First-principles data

Formula, Symmetry, Case, Functional, Computed min. direct gap [eV]
C₄HN₅, No. 14, "+1.5% uniaxial strain along [100], other dimensions held", r²SCAN+D3(BJ)-ATM, 4.306